Simulation summary

[DFT (PBEsol)] RuCoNi2Si8 (Cm): unit-cell parameter a = 12.76 Å, cell length b = 3.795 Å, unit-cell parameter c = 6.656 Å, density ρ = 5.248 g/cm³, mean nearest-neighbor separation = 2.314 Å, β angle of the conventional unit cell = 99.71 degrees
[DFT (PBEsol)] Hf5CN4 (R-3m), under uniaxial strain of +2% in the [0001] direction: unit-cell parameter a = 3.179 Å, unit-cell parameter c = 39.79 Å, density ρ = 13.74 g/cm³, mean nearest-neighbor separation = 2.255 Å, shortest C–neighbor distance in the first coordination shell = 2.259 Å, maximum first-shell C–neighbour separation r_max = 2.259 Å
[DFT (PBEsol)] GeSSe, 2D slab: unit-cell parameter a = 3.483 Å, mean nearest-neighbor separation = 2.464 Å, thickness t measured between outermost atomic centres = 2.893 Å, shortest S–neighbor distance in the first coordination shell = 2.435 Å, maximum first-shell S–neighbour separation r_max = 2.435 Å
[r2SCAN meta-GGA] SrAl2SnO6 (I-42m), external pressure of 4 GPa: unit-cell parameter a = 5.231 Å, unit-cell parameter c = 7.387 Å, density ρ = 5.854 g/cm³, mean nearest-neighbor separation = 1.970 Å, shortest O–neighbor distance in the first coordination shell = 1.847 Å, maximum first-shell O–neighbour separation r_max = 2.094 Å
[PBE+U] Rb2Nb4Cr2O13 (C2/m): unit-cell parameter a = 16.77 Å, cell length b = 3.995 Å, unit-cell parameter c = 9.838 Å, β angle of the conventional unit cell = 102.5 degrees
[DFT (PBE)] K2NaScF6 (I4/mmm): unit-cell parameter a = 6.079 Å, unit-cell parameter c = 8.601 Å, density ρ = 2.718 g/cm³, mean nearest-neighbor separation = 2.253 Å
[DFT (PBEsol)] Hf3ZrMo8 (R3m): unit-cell parameter a = 5.307 Å, unit-cell parameter c = 25.99 Å, density ρ = 10.96 g/cm³, mean nearest-neighbor separation = 2.802 Å, shortest Hf–neighbor distance in the first coordination shell = 3.100 Å, maximum first-shell Hf–neighbour separation r_max = 3.256 Å
[DFT (PBE)] NdFe4P4 (I4/m): unit-cell parameter a = 7.658 Å, unit-cell parameter c = 4.290 Å